First-principles data

PBEsol+DMFT predicts that zinc-blende MnTe has a maximum PM-phase persistent d-shell moment of 4.248 μ_B and a largest instantaneous d-shell magnetic moment of 4.306 μ_B.
LDA gives SnS2 in R-3m, No. 166 a volume of 21.8 Å3/atom.